Compound  Case  Theory  Remark  Zn(film)–Ru(electrode) contacts per unit interface area [per nm²]  min. contact length (film Zn to electrode Ru) [angstrom]  Average length of interfacial contacts between Zn atoms of the film and Ru atoms of the electrode [angstrom]  Mg(film)–Ru(electrode) contacts per unit interface area [per nm²]  min. contact length (film Mg to electrode Ru) [angstrom]  Average length of interfacial contacts between Mg atoms of the film and Ru atoms of the electrode [angstrom]
a shorted capacitor of wurtzite Zn0.67Mg0.33O (0001) between Ru(0001) electrodes  8 cation planes thick, ordered alloy with zigzag chains of the rarer cation, hcp Ru strained to fit the film, abrupt single-domain model, at the interface that the polarization points toward  r2SCAN+rVV10  not checked against measurements  15.9  2.62  2.80  7.3  2.84  3.02